First-principles data

r2SCAN meta-GGA gives In<sub>2</sub>ZnCa<sub>4</sub> (space group R-3m) a density of states at the Fermi energy of 0.78 per eV per atom. r2SCAN meta-GGA gives SrZnV2O7 (space group P21/c) an electron DOS mass m<sub>de</sub> of 3.5 m0, an effective density of states at the conduction band edge at 300 K of 1.6e+20 cm⁻³, an energy separation between the two lowest conduction bands of 0.01 eV, an effective hole mass of 5.7 m0, a valence-band density-of-states effective mass of 9.2 m0 and a valence-band effective DOS at 300 K of 7e+20 cm⁻³.